Computed values

Crystal, Case, Theory, Remark, "Log10 of the rate constant in cm³ molecule⁻¹ s⁻¹ (100 °C, high-pressure limit)", "Log10 of the rate constant in cm³ molecule⁻¹ s⁻¹ (200 °C, high-pressure limit)", "Log10 of the rate constant in cm³ molecule⁻¹ s⁻¹ (300 °C, high-pressure limit)", "Log10 of the rate constant in cm³ molecule⁻¹ s⁻¹ (400 °C, high-pressure limit)"
the gas-phase reaction HfCp2Cl2 + SiH3OH → Hf(OSiH3)CpCl2 + CpH, "second reactant: a molecular model of a lone silanol, in its smallest model; surface modeled: silica", transition-state theory with Eckart tunneling on PW6B95-D3(BJ)//ωB97X-D3(BJ), "not checked against measurements; part of the path wasn't followed, so the barrier may be higher", -24.3, -22.5, -21.2, -20.3
gas-phase protolysis ScCp3 + HI → ScCp2I + CpH, -, transition-state theory with Eckart tunneling on ωB97M-V//ωB97X-D3(BJ), this method missed its lab check on rates, -16.0, -15.5, -15.1, -14.8
gas-phase protolysis Rh(C2H4)2Cp + HI → Rh(C2H4)2I + CpH, -, transition-state theory with Eckart tunneling on PW6B95-D3(BJ)//ωB97X-D3(BJ), the same calculation in ωB97M-V missed its lab check on rates, -23.1, -21.2, -19.9, -19.0
"MoOCl₃ + SiH₂ → MoO(SiH₂Cl)Cl₂ (insertion, gas phase)", -, transition-state theory with Eckart tunneling on r2SCAN-D4//ωB97X-D3(BJ), "the same calculation in ωB97M-V missed its lab check on rates; in ωB97M-V at 300 °C it's limited by collisions, so only an upper bound; overstated, as the saddle lies below the reactants; may be far slower at low pressure", -9.4, -9.3, -9.3, -9.2
the gas-phase reaction Mo(CO)5 + C6H5OH → MoH(OC6H5)(CO)5, "second reactant: a molecular model of a phenolic hydroxyl; surface modeled: an oxidised carbon mask, or a resist", transition-state theory with Eckart tunneling on r2SCAN-D4//ωB97X-D3(BJ), not checked against measurements, -25.4, -23.3, -21.9, -20.8
formation of CoHI(CO)₃ from Co(CO)₃ and HI by gas-phase oxidative addition, -, transition-state theory with Eckart tunneling on ωB97M-V//ωB97X-D3(BJ), "this method missed its lab check on rates; overstated, as the saddle lies below the reactants; may be far slower at low pressure", -10.1, -10.5, -10.9, -11.1
gas-phase reaction RuO4 + SiCl(OSiH3)3 → RuO3(OSi(OSiH3)3)Cl, second reactant: a molecular model of a chloride; surface modeled: silica, transition-state theory with Eckart tunneling on PBE0-D3(BJ)//ωB97X-D3(BJ), not checked against measurements, -34.5, -30.6, -27.9, -26.1
bimolecular gas-phase abstraction step SiH₃ + MoBr₄ → SiH₃Br + MoBr₃, -, transition-state theory with Eckart tunneling on PBE0-D3(BJ)//ωB97X-D3(BJ), "not checked against measurements; in ωB97M-V at 300 °C it's limited by collisions, so only an upper bound; overstated, as the saddle lies below the reactants", -9.4, -9.4, -9.5, -9.8
gas-phase abstraction reaction of H atoms with YCl₃ to give YCl₂ and HCl, -, transition-state theory with Eckart tunneling on ωB97M-V//ωB97X-D3(BJ), not checked against measurements, -19.2, -16.9, -15.5, -14.5
gas-phase reaction C6H5NH2 + SiH(OSiH3)3 → H2 + Si(OSiH3)3(NHC6H5), second reactant: a molecular model of a hydride; surface modeled: silica, transition-state theory with Eckart tunneling on PBE0-D3(BJ)//ωB97X-D3(BJ), not checked against measurements, -35.5, -31.6, -29.0, -27.1
the gas-phase protolysis SiH(CH3)3 + CH3OH → Si(CH3)3(OCH3) + H2, -, transition-state theory with Eckart tunneling on PW6B95-D3(BJ)//ωB97X-D3(BJ), the same calculation in ωB97M-V missed its lab check on rates, -34.0, -29.9, -27.1, -25.1
gas-phase reaction HN(CH3)2 + Si(OH)(OSiH3)3 → H2O + Si(OSiH3)3(N(CH3)2), second reactant: a molecular model of a lone silanol; surface modeled: silica, transition-state theory with Eckart tunneling on PW6B95-D3(BJ)//ωB97X-D3(BJ), not checked against measurements, -30.6, -27.7, -25.8, -24.4